According to RPBE on rescaled rev-vdW-DF2 geometries, one tungsten atom incorporated on the platinum sublattice of PtSi at 1.0 Å below the silicon-terminated (011) face (cell edges b₀ < a₀ < c₀) (remark: the same calculation in rev-vdW-DF2 missed its lab check on pure metals) has a substitution energy of W for Pt relative to bulk W and bulk Pt of 2.12 eV and a segregation energy relative to the equivalent site 4.0 Å below the surface (negative if this site is favored) of 0.62 eV.
At the RPBE on rescaled rev-vdW-DF2 geometries level, Cl in place of one Nb atom 4.1 Å below the Si-terminated NbSi2(10-12) surface (Cl relaxes off the site) (remark: the same calculation in rev-vdW-DF2 missed its lab check on pure metals) shows a Cl_Nb defect formation energy with chemical potentials fixed by gas-phase HCl minus ½ H2 for Cl and the elemental solid for Nb of 6.12 eV.
At the r²SCAN+rVV10 on rescaled rev-vdW-DF2 geometries level, B in place of one Si atom 0.5 Å below the Si-terminated tetragonal MoSi2(112) surface (remark: the same calculation in rev-vdW-DF2 missed its lab check on pure metals) shows an energy change on replacing one silicon atom with boron drawn from gaseous BH3 less 3/2 H2, the removed atom going to solid silicon of -0.31 eV and a segregation energy relative to the equivalent site 4.4 Å below the surface (negative if this site is favored) of -1.18 eV.
At the BEEF-vdW on rescaled rev-vdW-DF2 geometries level, one Si atom occupying the Co lattice site 3.0 Å below the Co/Si-terminated (100) face of CoSi (remark: the same calculation in rev-vdW-DF2 missed its lab check on pure metals; the clean slab may be magnetic; metastable, as a structure with a displaced host atom lies lower) shows an E_sub (Si from Si(s), Co to FM Co(s)) of 2.09 eV.
At the RPBE on r²SCAN geometries level, rhenium in place of an titanium atom in amorphous TiN (averaged over the different sites) (remark: not checked against measurements; a learned potential made the glass) shows an energy of substitution with Re and Ti chemical potentials taken from the bulk elements of 3.19 eV.
According to BEEF-vdW on rescaled rev-vdW-DF2 geometries, P in place of one Rh atom 0.2 Å below the Al/Rh-terminated RhAl(110) surface (P relaxes off the site) (remark: the same calculation in rev-vdW-DF2 missed its lab check on pure metals) has an energy change on replacing one rhodium atom with phosphorus drawn from gaseous PH3 less 3/2 H2, the removed atom going to solid rhodium of 1.51 eV and a segregation energy relative to the equivalent site 4.3 Å below the surface (negative if this site is favored) of -1.86 eV.
At the BEEF-vdW on rescaled rev-vdW-DF2 geometries level, hydrogen replacing one host atom in the outermost plane of the rhodium (111) surface (H sits at the side of the vacancy, whose formation is included) (remark: the same calculation in rev-vdW-DF2 missed its lab check on pure metals) shows a substitution energy (H taken from gaseous ½ H2, Rh returned to solid Rh) of 0.92 eV and a segregation energy relative to the equivalent site 4.3 Å below the surface (negative if this site is favored) of -1.06 eV.
At the BEEF-vdW on rescaled rev-vdW-DF2 geometries level, a substitutional Ge impurity at a lattice site 1.2 Å beneath the (110) surface of Cu (remark: the same calculation in rev-vdW-DF2 missed its lab check on pure metals) shows a substitution energy of Ge for Cu relative to bulk Ge and bulk Cu of -0.10 eV and a segregation energy relative to the equivalent site 3.7 Å below the surface (negative if this site is favored) of -0.18 eV.
At the rev-vdW-DF2 level, a single As_Si defect 3.2 Å beneath the Si-terminated Mo3Si(110) surface (remark: this method missed its lab check on pure metals) shows an energy change on replacing one silicon atom with arsenic drawn from gaseous AsH3 less 3/2 H2, the removed atom going to solid silicon of 0.26 eV.
At the BEEF-vdW on rescaled rev-vdW-DF2 geometries level, W in place of one Ta atom 4.0 Å below the Al-terminated Al3Ta(110) surface (remark: the same calculation in rev-vdW-DF2 missed its lab check on pure metals) shows a substitution energy of W for Ta relative to bulk W and bulk Ta of 0.59 eV.
At the BEEF-vdW on rescaled rev-vdW-DF2 geometries level, Zn in place of one Ir atom 3.5 Å below the Si-terminated IrSi(011) surface (axes b < a < c) (remark: the same calculation in rev-vdW-DF2 missed its lab check on pure metals; a whole plane shifted sideways, so it may depend on the slab's size) shows a substitution energy of Zn for Ir relative to bulk Zn and bulk Ir of 1.07 eV.
At the rev-vdW-DF2 level, arsenic replacing one host atom in the outermost plane of the iridium (111) surface (optimized geometry has As off its nominal site) (remark: this method missed its lab check on pure metals) shows an energy change on replacing one iridium atom with arsenic drawn from gaseous AsH3 less 3/2 H2, the removed atom going to solid iridium of -1.08 eV and a segregation energy relative to the equivalent site 4.4 Å below the surface (negative if this site is favored) of -1.83 eV.
At the RPBE on rescaled rev-vdW-DF2 geometries level, copper replacing one host atom in the outermost plane of the palladium (100) surface (remark: the same calculation in rev-vdW-DF2 missed its lab check on pure metals) shows a substitution energy of Cu for Pd relative to bulk Cu and bulk Pd of -0.15 eV and a segregation energy relative to the equivalent site 3.9 Å below the surface (negative if this site is favored) of 0.13 eV.
At the BEEF-vdW on rescaled rev-vdW-DF2 geometries level, As substituting for one Al atom at a depth of 2.5 Å in Al/Sc-terminated Al3Sc(111) (remark: the same calculation in rev-vdW-DF2 missed its lab check on pure metals) shows an energy change on replacing one aluminum atom with arsenic drawn from gaseous AsH3 less 3/2 H2, the removed atom going to solid aluminum of -0.90 eV and a segregation energy relative to the equivalent site 4.9 Å below the surface (negative if this site is favored) of -0.28 eV.
According to r²SCAN+rVV10 on rescaled rev-vdW-DF2 geometries, one chlorine atom incorporated on the silicon sublattice of ScSi at 0.4 Å below the scandium-terminated (010) face (axes c < a < b, Cl relaxes off the site) (remark: the same calculation in rev-vdW-DF2 missed its lab check on pure metals) has a Cl_Si defect formation energy with chemical potentials fixed by gas-phase HCl minus ½ H2 for Cl and the elemental solid for Si of -1.17 eV.
At the BEEF-vdW on rescaled rev-vdW-DF2 geometries level, a substitutional Mg impurity at a lattice site 1.4 Å beneath the (100) surface of Mo (remark: the same calculation in rev-vdW-DF2 missed its lab check on pure metals) shows a substitution energy of Mg for Mo relative to bulk Mg and bulk Mo of 1.02 eV.
According to r²SCAN, Mo on Ru's site in amorphous Ru80P20 (mean over sites) (remark: not checked against measurements; a learned potential made the glass) has an energy of substitution with Mo and Ru chemical potentials taken from the bulk elements of -0.45 eV.
According to r²SCAN+rVV10 on rescaled rev-vdW-DF2 geometries, a single Cu_Si defect 5.3 Å beneath the Si-terminated ZrSi2(021) surface (axes c < a < b) (remark: the same calculation in rev-vdW-DF2 missed its lab check on pure metals) has a substitution energy of Cu for Si relative to bulk Cu and bulk Si of 1.10 eV.
According to BEEF-vdW on rescaled rev-vdW-DF2 geometries, a substitutional Zn impurity at a lattice site 4.6 Å beneath the (110) surface of Ta (remark: the same calculation in rev-vdW-DF2 missed its lab check on pure metals) has a substitution energy of Zn for Ta relative to bulk Zn and bulk Ta of 0.45 eV.
At the BEEF-vdW on rescaled rev-vdW-DF2 geometries level, one indium atom incorporated in MnP-type RhSi at the silicon lattice site 2.6 Å below the (011) surface terminated by silicon (cell edges b₀ < a₀ < c₀) (remark: the same calculation in rev-vdW-DF2 missed its lab check on pure metals) shows an energy change on replacing one silicon atom with indium drawn from gaseous InH3 less 3/2 H2, the removed atom going to solid silicon of -0.31 eV and a segregation energy relative to the equivalent site 4.2 Å below the surface (negative if this site is favored) of -0.40 eV.
At the rev-vdW-DF2 level, one chlorine atom incorporated on the tantalum sublattice of TaSi2 at 3.3 Å below the silicon-terminated (10-12) face (optimized geometry has Cl off its nominal site) (remark: this method missed its lab check on pure metals; a host atom moved far off its site; metastable, as a structure with a displaced host atom lies over 1 eV lower) shows a Cl_Ta defect formation energy with chemical potentials fixed by gas-phase HCl minus ½ H2 for Cl and the elemental solid for Ta of 4.93 eV and a segregation energy relative to the equivalent site 4.2 Å below the surface (negative if this site is favored) of -0.37 eV.
According to RPBE on rescaled rev-vdW-DF2 geometries, Cl-substituted θ-CuAl2(001) (Al-terminated, one Al → Cl, site depth 2.3 Å) (optimized geometry has Cl off its nominal site) (remark: the same calculation in rev-vdW-DF2 missed its lab check on pure metals; metastable, as a structure with a displaced host atom lies over 1 eV lower) has a Cl_Al defect formation energy with chemical potentials fixed by gas-phase HCl minus ½ H2 for Cl and the elemental solid for Al of 2.46 eV and a segregation energy relative to the equivalent site 4.7 Å below the surface (negative if this site is favored) of 0.25 eV.
According to BEEF-vdW on rescaled rev-vdW-DF2 geometries, Sn in place of one Si atom in the top plane of the Ni/Si-terminated NiSi(111) surface (axes b < a < c) (remark: the same calculation in rev-vdW-DF2 missed its lab check on pure metals) has a Sn-for-Si substitution energy vs. α-Sn(s) and Si(s) of -0.43 eV and a segregation energy relative to the equivalent site 4.9 Å below the surface (negative if this site is favored) of -1.67 eV.
According to BEEF-vdW on rescaled rev-vdW-DF2 geometries, a single Ge_Al defect 5.7 Å beneath the Al-terminated NiAl(100) surface (remark: the same calculation in rev-vdW-DF2 missed its lab check on pure metals; the clean slab may be magnetic) has a substitution energy of Ge for Al relative to bulk Ge and bulk Al of 1.16 eV.